## SrCu2F11 in #140
DFT (r2SCAN) results
formation enthalpy: -1.8 eV/atom

## SrGeP2 in I-42d
DFT (r2SCAN) results
formation enthalpy: -0.7 eV/atom

## Zr2MoGa in #123
DFT (r2SCAN) results
formation enthalpy: -0.3 eV/atom

## Cs2KTlF6 in #225
DFT (r2SCAN) results
formation enthalpy: -2.7 eV/atom

## Nb2Pd8Ga in #71
DFT (r2SCAN) results
formation enthalpy: -0.4 eV/atom

## PdSeICl in P-1
r2SCAN+rVV10 results
formation enthalpy: -0.4 eV/atom

## Cs3NaAg2F9 in #164
DFT (r2SCAN) results
formation enthalpy: -2.3 eV/atom

## C12H8BrClN2O4 in #2
r2SCAN+rVV10 results
formation enthalpy: -0.2 eV/atom

## Rh3AgZn4 in #123
DFT (r2SCAN) results
formation enthalpy: -0.4 eV/atom

## CsIn5Br6 in #12
r2SCAN+rVV10 results
formation enthalpy: -0.9 eV/atom

## YMgCu in Pnma
DFT (r2SCAN) results
formation enthalpy: -0.2 eV/atom

## Rb2Ag2PdCl6 in #12
r2SCAN+rVV10 results
formation enthalpy: -1.3 eV/atom